Computed values

When the reaction OH* + MeSO3H → O3SMe* + H2O (surface group's replacement) on hydroxylated wurtzite ZnO(0001) surface with a bridging OH density of 5.6 nm⁻² (in-plane supercell area 1.08 nm²) is calculated with RPBE//r²SCAN+rVV10 (remark: not checked against measurements; no saddle was found; the polar slab has an unscreened field; the product isn't quite the equation's), the effective energy barrier including the desorption step (largest climb from any state to any later state) is 0.73 eV.

When MnP-type rhodium silicide (single-crystalline, specularity parameter p = 0, average over crystal orientations) is calculated with PBEsol + a Boltzmann size-effect model (remark: not checked against measurements; its bulk resistivity comes from a calculation that missed its lab check), the ρ(295 K) of a square wire, w = h = 5 nm is 248 μΩ cm, the ρ(295 K) of a square wire, w = h = 10 nm is 183 μΩ cm, the ρ(295 K) of a square wire, w = h = 20 nm is 150 μΩ cm and the ρ(295 K) of a square wire, w = h = 50 nm is 132 μΩ cm.